crystal  space group  functional  mean κ$_{lat}$ (T = 300 K) [W m⁻¹ K⁻¹]  orientation-averaged phonon thermal conductivity at 300 K for isotopically pure material [W m⁻¹ K⁻¹]
cubic Ba$_{2}$ZnMoO$_{6}$  Fm-3m  PET-OMAD-S (machine-learned potential)  3.407  3.440